## (101) surface of α-cristobalite SiO2 with 4.9 Q³ silanols/nm², band of the antisymmetric C-H stretch of CH3 bonded to C (2 modes per cell) at the reacting site after the step O-H* + Si(nPr)Cl3 → O-Si(nPr)Cl2* + HCl, cell covering 1.6 square nanometres
GGA-PBEsol results
remark: such values missed their lab check in r2SCAN+rVV10; the product may have lower forms
harmonic wavenumber (intensity-weighted mean): 3028 cm-1

## Si(111) slab with a single H atom adsorbed on every top-layer atom, gain peak (mostly the antisymmetric deformation of CH3 bonded to Si) in the infrared difference spectrum (after less before, reacting groups only, field normal to the surface, 20 cm-1 line width) of the step Si-H* + SiMe3(NMe2) → Si-SiMe3* + HNMe2, cell covering 1.2 square nanometres
r2SCAN+rVV10 results
remark: the product may have lower forms
harmonic wavenumber: 1452 cm-1

## polar orthorhombic HfO2 [Pca21], complex of an interstitial H atom and C at the O position, charge -1, at a 4-fold site of O, C1 symmetry, local vibrational mode: the highest of 3, mainly a stretch of C-H
RPBE at r2SCAN's lattice results
harmonic wavenumber: 2903 cm-1

## β-Si3N4(0001) with 6.0 NH2 and 6.0 NH per nm², band of the bend of NH bonded to two Si (the lower in wavenumber of 2 such; one mode per cell) at the reacting site before the step N-H* + Hf(NEtMe)4 → N-Hf(NEtMe)3* + HNEtMe, 1.5 nm² cell
GGA-PBEsol results
remark: such values missed their lab check in r2SCAN+rVV10
harmonic wavenumber: 821 cm-1

## α-Al2O3, complex of Hf at the Al position and C at the O position, charge +1, C1 symmetry, local vibrational mode: the only one
PBEsol at r2SCAN's lattice results
remark: its lab check passed, but had no case like this; may lie within the host's longitudinal optical band
harmonic wavenumber: 909 cm-1